r2SCAN meta-GGA run on U2MoOsC4 in Pmn21, orthorhombic (remark: the crystal is unstable) finished: energy released on reaction with ice = 3.35 eV per molecule
r2SCAN meta-GGA run on Heusler Co2TiSn in Fm-3m finished: bulk elastic modulus = 172 GPa
r2SCAN+U run on NiFe4Ti3O12 in P1 finished: average volume per atom = 10.3 Å3/atom
a test of r2SCAN+rVV10's magnetic order (no splitting calculated) run on MgMnS2 in Pmma, orthorhombic finished: mean AM spin splitting at the HSE06 level = 0.000 eV
r2SCAN meta-GGA run on HfO2 in I4/mmm, tetragonal finished: mass density = 5.39 g cm⁻³, ΔE vs. competing phases = 223 meV per atom, cohesive energy = 7.59 eV per atom [observed: HfO2 (phase not stated): cohesive energy = 7.98 eV per atom (atomization enthalpy at 298 K, from measured heats, thermochemical cycle); HfO2 (tetragonal, P42/nmc): density = 10 g/cm³]
HSE06 hybrid DFT run on Ba4Cd3O4S3 in P63mc, hexagonal finished: calculated VBM–CBM gap = 3.06 eV
r2SCAN+U+rVV10 run on Ca2CoO2Br2 in Cmce, orthorhombic finished: average volume per atom = 18.2 Å3/atom
HSE06 hybrid DFT run on PtTeCl in P-1 finished: calculated smallest direct gap = 1.50 eV
r2SCAN meta-GGA run on Sr2Hg4TlSn in P4/mmm, tetragonal finished: ΔEf = -0.43 eV per atom
r2SCAN meta-GGA run on Y2S3 in Fddd finished: net spin moment = 0.00 μ_B/atom
r2SCAN+U run on AgTiF6 in Pmc21, orthorhombic finished: mass density = 3.55 g cm⁻³, density of states at the Fermi energy = 0.128 per eV per atom
r2SCAN meta-GGA run on Rb2PdH4 in P42/mnm, tetragonal finished: net spin moment = 0.00 μ_B/atom
HSE06 hybrid DFT run on Ba3OsON4 in I4/mcm, tetragonal finished: calculated VBM–CBM gap = 2.38 eV
r2SCAN+rVV10 run on Sc2S3 in Immm finished: average volume per atom = 21.3 Å3/atom
r2SCAN meta-GGA run on CoZr2S4 in Cm, monoclinic finished: mass density = 4.51 g cm⁻³, ΔE vs. competing phases = 43 meV per atom, cohesive energy = 5.48 eV per atom
r2SCAN meta-GGA run on BeB2O4 in I-4, no spin finished: ΔEf = -2.64 eV per atom
r2SCAN meta-GGA run on LiBiSe2 in P-3m1, trigonal finished: ΔEf = -0.79 eV per atom
r2SCAN+U run on CoFe2TcO6 in R3, rhombohedral finished: ΔEf = -1.63 eV per atom
r2SCAN meta-GGA run on Y4NiGa12 in Im-3m finished: net spin moment = 0.00 μ_B/atom
r2SCAN meta-GGA run on ScRhS3 in C2/m, monoclinic finished: mass density = 4.22 g cm⁻³, ΔE vs. competing phases = 86 meV per atom, cohesive energy = 4.99 eV per atom
DFT (PBE) run on MnNi4Al in Cmcm, orthorhombic finished: mass density = 7.59 g cm⁻³, ΔE vs. competing phases = 31 meV per atom, cohesive energy = 4.70 eV per atom, density of states at the Fermi energy = 0.64 per eV per atom
r2SCAN meta-GGA run on FeCl3 in C2/m, monoclinic finished: highest magnetic moment on any atom = 3.78 μB, magnetization = 0.00 T, min(E_non-FM) − EFM = -8 meV per magnetic atom [observed: FeCl3 (rhombohedral): ordered moment = 4.3 μB (for Fe, neutron diffraction)]
r2SCAN meta-GGA run on RbFeCuAs2 in I-4m2 finished: calculated VBM–CBM gap = 0.00 eV
r2SCAN+U run on Mn2In4O9 in Cm, monoclinic finished: mass density = 6.47 g cm⁻³